1. P6/mmm TiB2(0001) on P21/m MoTe2(001): r2SCAN+rVV10 work of separation 2.27 J/m², shortest distance across 2.66 Å, contact potential 0.08 eV
2. hexagonal TaB2(0001)/InSe(0001) (P63/mmc): r2SCAN+rVV10 (remark: this method failed a lab check: work of separation) work of separation 1.87 J/m²
3. cubic SrN2O6(100)/cubic Si(100): r2SCAN+rVV10 work of separation 1.30 J/m², shortest distance across 1.59 Å, interface dipole -0.34 eV
4. Ni(001) deposited on MgTiO3(0001): r2SCAN+rVV10 (remark: this method failed a lab check: a work of adhesion's change between two substrates) work of separation 1.00 J/m², work of adhesion (at most twice the metal's surface energy) 1.00 J/m², contact angle 131 degrees